HSE06 run on Sr2Mg2Zn3CuSi4 in Cm finished: E_f = -0.25 eV per atom
B3PW91 run on LiGaI4 in I-4, neutral Li vacancy, 48-atom cell finished: theoretical maximum bandgap in the neighbourhood of the Fermi energy = 3.267 eV, total magnetization of the cell = 1 μB, highest spin moment of any atom = 0.134 μB